Simulation summary

Q: What does DFT (r2SCAN) give for an O atom (bonded to 2 In and 2 Ga at 1.84 to 2.44 Å) in amorphous InGaZnO4 with a low mass density of 5.24 g cm⁻³ (pristine, quenched model 8) (remark: such values missed their lab check; a learned potential made the glass)?
A: The C_Q(¹⁷O) is 3.68 MHz and the electric field gradient asymmetry parameter is 0.33.